r2SCAN gives Ni₄CaGe₂ (space group No. 136) a ΔH_f of -0.40 eV/atom.
r2SCAN predicts that Mo₂Ti₄Si₃C₃ (space group No. 15) has a ΔH_f of -0.67 eV/atom.
r²SCAN+rVV10 predicts that NbVSe5 (space group P21/m) has a ΔH_f of -0.83 eV/atom.
r2SCAN predicts that Cu₆BiO₈Br (space group No. 225) has a ΔH_f of -0.85 eV/atom.
r²SCAN+rVV10 predicts that UK₅S₅ (space group No. 12) has a ΔH_f of -1.49 eV/atom.
r2SCAN predicts that Ba₂Si₂O₅(OH)₂·H₂O (space group No. 43) has a ΔH_f of -2.42 eV/atom.
r2SCAN predicts that Sc₄YLiS₈ (space group No. 160) has a ΔH_f of -2.13 eV/atom.
r²SCAN+rVV10 gives Bi₃In₃Sr (space group No. 11) a ΔH_f of -0.25 eV/atom.
r²SCAN+U predicts that CoCuF₅ (space group No. 15) has a ΔH_f of -2.00 eV/atom.
r2SCAN predicts that Cr₂Ti₄Ge₅ (space group No. 72) has a ΔH_f of -0.49 eV/atom.
r2SCAN gives Co₃HfB (space group No. 221) a ΔH_f of -0.30 eV/atom.
r2SCAN gives Au₂IrSc₄ (space group No. 166) a ΔH_f of -0.79 eV/atom.
r2SCAN gives IrZnAsO₆ (space group No. 163) a ΔH_f of -1.15 eV/atom.
In the lab, Sc2W3O12 (Pbcn) shows a formation enthalpy of -4657 kJ/mol. r2SCAN predicts that scandium tungstate (Sc₂W₃O₁₂) (space group No. 13) has a ΔH_f of -2.77 eV/atom.
r2SCAN gives PdIrZr₄ (space group No. 124) a ΔH_f of -0.60 eV/atom.
r2SCAN predicts that InIrTi₄ (space group No. 12) has a ΔH_f of -0.44 eV/atom.